CsPd2Sb2 (C2/m) / r2SCAN+rVV10 / width of the middle 80% of the filled Pd d states: 3.01 eV